Computed values

Calculations on SnGeSi<sub>2</sub>O<sub>8</sub> (P2/m) with PBE yield a formation enthalpy of -2.03 eV atom⁻¹.

Calculations on ordered NiGe<sub>0.5</sub>Si<sub>0.5</sub> (P2<sub>1</sub>/m) (-1% isotropic strain within the (001) plane) with MACE-MPA-0 (machine-learned potential) yield an energy difference ΔE with respect to the unstrained lattice of 1.748 meV/atom and an average in-plane stress (tensile positive) of -2.191 GPa.

Calculations on SnSSe (Cc) with PBE yield an orientationally averaged effective hole mass (harmonic average) of 0.943 m_0.

Calculations on ZrNbN2 (Fd-3m) with PET-MAD-S 1.6 (machine-learned potential) yield a K<sub>0</sub> of 230 GPa.

Calculations on Ga3As2Sb (C222) with optB88-vdW (remark: doubtful: it includes the strain energy of another functional's geometry) yield a ΔE relative to the I-4m2 configuration of -0.761 meV/atom.

With PBE, we obtain for GaAl6NAs6 (Imm2) a density of 3.913 g/cm³, an average nearest-neighbor distance of 2.376 angstrom, an a-axis lattice constant of 3.936 angstrom, a b of 3.936 angstrom, a c of 38.09 angstrom and a mean bond length between the N site and its 4 nearest neighbours of 2.095 angstrom.

Calculations on Ga<sub>3</sub>AlSbAs<sub>3</sub> (Pm) with GFN1-xTB (tight binding) yield a lowest optical phonon frequency at Γ (imaginary shown as negative) of 33.19 cm⁻¹.

With SevenNet-l3i5 (machine-learned potential), we obtain for LiFe<sub>6</sub>SnGe<sub>3</sub> (R3m) (-2.4% isotropic strain within the (0001) plane) a cell volume per atom of 13.3 A^3/atom.

With optB88-vdW, we obtain for Ti<sub>2</sub>NbCN<sub>2</sub> (Imm2) a cell volume per atom of 10.3 A^3/atom.

With SevenNet-0 (machine-learned potential), we obtain for In2Al2As3Sb (R3m) a K<sub>0</sub> of 51 GPa.

Calculations on ordered Si<sub>1.5</sub>Ge<sub>0.5</sub>C (Cmc2<sub>1</sub>) (external pressure of 8 GPa) with PBEsol yield a d<sub>max</sub> from C to its first coordination shell of 1.916 angstrom and a volume change of -5.138 %.

Calculations on TaNb<sub>3</sub>VN<sub>5</sub> (R3m) with PET-MAD-S 1.6 (machine-learned potential) yield a lowest optical phonon frequency at Γ (imaginary shown as negative) of 52.47 cm⁻¹.